1. Au2BaSe4Sn (C2221, no. 20): r²SCAN+rVV10 and r²SCAN maximum TSM electromechanical coupling k² 0.2 %, largest effective e_31 of a substrate-clamped film 0.07 C/m2, maximum piezoelectric energy-harvesting figure of merit (FOM) 0.05 GPa
2. AsRhS (Pca21, no. 29), for T = 600 K: r2SCAN phonon thermal conductivity (κ_ph) 13 W/(m·K), phonon thermal conductivity of the isotopically pure crystal 13 W/(m·K), κ_L at 100 nm grain size 8.1 W/(m·K), phonon thermal diffusivity D_ph 5.3 mm²/s, constant-volume volumetric heat capacity ρc_v 2.45 MJ/(m³ K), heat-capacity-weighted mean anharmonic linewidth relative to frequency (%) 0.63